First-principles data

formula & space group & theory & remark & result \\
\hline
Fr$_{2}$ThSe$_{3}$ & C2/m & r²SCAN+rVV10 & - & calculated E$_{g}$^dir 2.73 eV; calculated band gap with SOC 2.66 eV; calculated smallest same-k valence-to-conduction gap with SOC 2.71 eV \\
C$_{40}$H$_{26}$Br$_{2}$ & C2 & r²SCAN+rVV10 & - & calculated E$_{g}$^dir 2.57 eV \\
PrMnGeO5 & P-1 & HSE06 & 4f levels left out & calculated E$_{g}$^dir 3.07 eV \\
BaAtF & P4/nmm & HSE06 & - & calculated E$_{g}$^dir 4.58 eV; calculated band gap with SOC 3.64 eV; calculated smallest same-k valence-to-conduction gap with SOC 3.64 eV \\
BiBSe3O9 & P21/c & HSE06 & - & calculated E$_{g}$^dir 4.81 eV; calculated band gap with SOC 4.11 eV; calculated smallest same-k valence-to-conduction gap with SOC 4.16 eV \\
Rb3Y3TiS8 & R-3m & HSE06 & - & calculated E$_{g}$^dir 2.26 eV; calculated band gap with SOC 2.22 eV \\
Sr$_{2}$GaAsSe$_{5}$ & Cmc2$_{1}$ & HSE06 & - & calculated E$_{g}$^dir 2.17 eV; calculated band gap with SOC 1.66 eV \\
PbRuCl6 & C2/m & HSE06 & - & calculated E$_{g}$^dir 1.77 eV \\